Calculations on Cu2 Pt5 Rh1 (space group Pbam) with r2SCAN yield a bare intraband plasma frequency ħω_p of 5.64 eV, a smallest eigenvalue of the unscreened plasma frequency tensor of 5.46 eV, an energy of the lowest plasmon mode of 23.06 eV, a −ε′/ε″ (633 nm) of 0.90, an αs (opaque sample) of 22 % and a luminous transmittance T_lum for a 10 nm thin film of 18 %.